Calculations on two H at a single O vacancy site in amorphous In Ga Zn oxide with In, Ga and Zn in the atomic ratio 4:2:3 (mean value over the sites) with DD-PBE0 (remark: a learned potential made the glass; not checked against measurements) yield a ΔE<sub>fill</sub> per H from H<sub>2</sub> gas, empty vacancy q = 0, filled vacancy q = 0, E<sub>F</sub> at CBM (negative = energetically favourable) of 0.22 eV and a ΔE<sub>fill</sub> per H from H<sub>2</sub> gas, empty vacancy q = +2, filled vacancy q = 0, E<sub>F</sub> at CBM (negative = energetically favourable) of -0.01 eV.

Calculations on an H-occupied O vacancy in amorphous In-Zn oxide with In:Zn = 5:1 (site with 4 In neighbours, averaged over 3 sites) with DFT-HSE06 (remark: a learned potential made the glass; not checked against measurements) yield a ΔE<sub>fill</sub> per H from H<sub>2</sub> gas, empty vacancy q = +2, filled vacancy q = +1, E<sub>F</sub> at CBM (negative = energetically favourable) of 0.40 eV.

Calculations on single hydrogen atom at an oxygen vacancy site in amorphous In-Ga-Zn oxide, cation ratio In:Ga:Zn = 2:3:1 (mean value over the sites) with DD-PBE0 (remark: a learned potential made the glass; not checked against measurements) yield a ΔE<sub>fill</sub> per H from H<sub>2</sub> gas, empty vacancy q = 0, filled vacancy q = +1, E<sub>F</sub> at CBM (negative = energetically favourable) of 0.16 eV and a ΔE<sub>fill</sub> per H from H<sub>2</sub> gas, empty vacancy q = +2, filled vacancy q = +1, E<sub>F</sub> at CBM (negative = energetically favourable) of -0.85 eV.

Calculations on an O vacancy holding one H in amorphous In-Ga oxide (In:Ga = 3:1) (mean over 7 sites with 3 In + 1 Ga around the site) with DFT-HSE06 (remark: a learned potential made the glass; not checked against measurements) yield a ΔE<sub>fill</sub> per H from H<sub>2</sub> gas, empty vacancy q = 0, filled vacancy q = +1, E<sub>F</sub> at CBM (negative = energetically favourable) of -0.51 eV and a ΔE<sub>fill</sub> per H from H<sub>2</sub> gas, empty vacancy q = +2, filled vacancy q = +1, E<sub>F</sub> at CBM (negative = energetically favourable) of 0.00 eV.